{"formula": "La4Zn3Si5", "sg": "P-6m2, no. 187", "case": "Ga on the Zn site (site 1 of 2), on 1 of 9 sublattice sites", "xc": "HSE06", "substitution energy [eV]": -0.55}
{"formula": "Sr2Sn", "sg": "Pnma", "case": "(001) surface, 15.0 Å film", "xc": "HSE06", "electron affinity [eV]": 2.23}
{"formula": "Pd2Si", "sg": "Fm-3m", "xc": "r²SCAN+SOC", "density of states within about 0.4 eV of the Fermi level [states/eV per atom]": 0.436}
{"formula": "Pt2Sn3(11-20) surface", "sg": "R-3c, no. 167", "case": "film 10.2 angstroms in thickness", "xc": "HSE06", "remark": "doubtful: it includes the strain energy of another functional's geometry", "surface energy [J/m2]": 1.00}